Simulation summary

1. interstitial oxygen at the asymmetric Σ27 grain boundary (1 -4 1)/(-11 -4 5) in body-centred cubic molybdenum (35.4° misorientation), site ranked 55 of 87 by stability with a machine-learned interatomic potential (1 = most stable), 0.79 solute atoms/nm²: r2SCAN (remark: the solute changed the boundary's structure) d_min(O-Mo) 1.97 Å, O solute Bader net charge -1.22 e, Voronoi atomic volume at the oxygen solute 12.9 Å³